Simulation summary

Crystal  Space group  Case  Method  Remark  E_form [eV atom⁻¹]
Ag3NbO4  C2/c  -  DFT-r2SCAN  doubtful: it includes the strain energy of another functional's geometry  -1.32
SrHg  Pm-3m  -  DFT-PBEsol  doubtful: it includes the strain energy of another functional's geometry  -0.57
SnSi4Ge3C2  Imm2  -  PET-OMAD-S (machine-learned potential)  -  0.26
3R-WS2  R3m  sheet, 1 layer  PET-OMat-S+D3(BJ) (machine-learned potential)  -  -0.86
InGaSe3  R3m  nanosheet, 1 layer  PBE+D3(BJ)  -  -0.46
LaYScAlO6  I-4  -  vdW-DF-cx  doubtful: it includes the strain energy of another functional's geometry  -3.66
HfPdSi  Pnma  -  SCAN  doubtful: it includes the strain energy of another functional's geometry  -1.00
1T-TiSe2  P-3m1  nanosheet, 1 layer  DFT-r2SCAN  doubtful: it includes the strain energy of another functional's geometry  -1.27
WSSe  R3m  -  DFT (LDA)  -  -0.82
InAl7N4P4  Cm  -  TPSS  doubtful: it includes the strain energy of another functional's geometry  -0.72
Y4MgZnS8  F-43m  -  rev-vdW-DF2  -  -1.95
Re3S4Cl  P-1  nanosheet, 1 layer  MACE-MPA-0+D3(BJ) (machine-learned potential)  -  -0.60